Calculated properties

formula; system; functional; remark; energy relative to the wurtzite film [meV per formula unit]
layered hexagonal (held flat) AlN with Ca on 16.7% of the cation sites and Zr on 16.7% of the cation sites; clamped to the wurtzite phase's (0001) plane at +2% biaxial strain, one quasi-random Al32Ca8Zr8N48 cell; PBEsol; not checked against measurements; 158.7